We ran r2SCAN+rVV10 on NiCrSe4 (P2/m) and found that its product of resistivity and electron mean free path along the least favourable axis is 44.6 ×10⁻¹⁶ Ω m². When Ba2CaAg3Bi4 (P-4m2) is calculated with r2SCAN+rVV10, the number of electrons in occupied 6p states per Bi atom is 4.2 and the normalized first moment of the occupied Bi 6p projected density of states about EF is -2.38 eV. We ran r2SCAN on NbMnRuSn (F-43m) and found that its number of electrons in occupied 5s states per Sn atom is 1.3, its normalized first moment of the occupied Sn 5s projected density of states about EF is -9.19 eV, its number of electrons in occupied 5p states per Sn atom is 3.0 and its normalized first moment of the occupied Sn 5p projected density of states about EF is -4.30 eV. We ran r2SCAN on Mg2NiAg (P4/mmm) and found that its reflectance (λ = 450 nm) is 74 %, its reflectance (λ = 550 nm) is 65 %, its reflectance (λ = 633 nm) is 57 % and its reflectance (λ = 650 nm) is 56 %.